Simulation summary

crystal	space group	method	remark	energy of mixing from BaSrGeS4 and BaSrPbS4 in the P21/m structure [meV/atom]
PbSr₂Ba₂GeS₈	Pm	SCAN+rVV10	doubtful: it includes the strain energy of another functional's geometry	9.128